Simulation summary

Ga2IBr3 (Cm) by rVV10 -> average distance from I to the nearest atom 2.552 Å, average distance from Br to the nearest atom 2.471 Å
Au4S4I3Br (P1) by r2SCAN+D3(BJ) -> average distance from I to the nearest atom 2.646 Å
RbTaOI4 (C2) by r2SCAN+D3(BJ) -> average distance from I to the nearest atom 2.778 Å
Cs2SI3ClBr2 (Fmm2) by r²SCAN -> average distance from I to the nearest atom 2.729 Å
TlHIBr (Ima2) by r²SCAN -> average distance from I to the nearest atom 2.089 Å
Cu2TeI2Br4 (P-1) by r2SCAN+D3(BJ) -> average distance from I to the nearest atom 2.483 Å
SrAgIBr5 (P1) by PBEsol -> average distance from I to the nearest atom 2.694 Å
Fr2Li3I2Br3 (C2/m) by r²SCAN -> average distance from I to the nearest atom 2.764 Å, average distance from Br to the nearest atom 2.487 Å
Cs2ThIBr5 (Cm) by r²SCAN -> average distance from I to the nearest atom 3.093 Å, average distance from Br to the nearest atom 2.838 Å
Au4S4IBr3 (P1) by r2SCAN+D3(BJ) -> average distance from I to the nearest atom 2.627 Å